Simulation summary

crystal & space group & method & remark & bulk modulus [GPa] \\
\hline
Ba3ZrSn2O9 & P4/mmm & SevenNet-l3i5 (machine-learned potential) & - & 143 \\
tetragonal Zn$_{4}$GeSiO$_{8}$ & I$\bar{4}$ & MACE-MPA-0 (machine-learned potential) & - & 123 \\
Rb4ZrSe4 & P-43m & MACE-MPA-0 (machine-learned potential) & - & 15 \\
B2 NiGa & Pm-3m & r²SCAN & doubtful & 176 \\
tetragonal ordered Cd$_{0.25}$Hg$_{0.75}$I$_{2}$ & P$\bar{4}$2m & PET-OMat-S+D3(BJ) (machine-learned potential) & - & 14 \\
cubic Ac$_{2}$ZnSn & Fm$\bar{3}$m & PBEsol & - & 49 \\
monoclinic ZrSi$_{3}$O$_{8}$ & P2/m & r2SCAN+D3(BJ)-ATM & - & 284 \\
tetragonal ordered Hf$_{0.5}$Zr$_{0.5}$Se$_{2}$ & I$\bar{4}$m2 & PBEsol & - & 49 \\